| compound | space group | system | measured | method | result |
|---|---|---|---|---|---|
| Bi7 O18 Ta3 | P1 | - | Bi7 O18 Ta3 (phase not stated): density 9.395 g/cm³ (from XRD lattice parameters) | r2SCAN+rVV10 | density 9.50 g/cm³; energy above competing phases 1 meV/atom; cohesive energy 5.44 eV/atom |
| Mn3GeC | Pm-3m | - | - | Meep, on r2SCAN | wire-grid extinction ratio at 193 nm 19.2 dB; wire-grid transmittance at 193 nm 30 % |
| Br1 La5 S4 | R-3m | - | - | rev-vdW-DF2 | calculated band gap 0.00 eV |
| ordered InSe0.75S0.25 | Cm | temperature: 300, bands: hse06, carriers: electrons, doping: 19 | - | strained cells' stresses (r2SCAN+rVV10) | longitudinal modulus, as AMSET was given it 49 GPa |